Crystal  Case  Functional  Remark  EB(Ti 2p3/2) (EF = 0, calibrated to one experimental line) [eV]
pristine TiN (100) facet  surface Ti atom (bonded to 5 N, and to F of the adsorbate; 0.1 Å below the adsorbate-free surface's top heavy atom) beside intact adsorbed CH3F, at a coverage of 0.86/nm²  RPBE ΔSCF on r2SCAN+rVV10 geometries  its lab check passed, but had no case like this; its calibration, in a metal, may not carry over  454.86
clean C54-TiSi2(001)  surface Ti atom (bonded to 8 Si, and to Se of the adsorbate; level with the adsorbate-free surface's top heavy atom) beside intact adsorbed H2Se, at a coverage of 0.64/nm²  RPBE ΔSCF on r2SCAN+rVV10 geometries  its lab check passed, but had no case like this; the thin slab distorts; the surface is metastable, as it has a lower form; its calibration, in a metal, may not carry over; at best metastable, as a reacted form is lower  453.83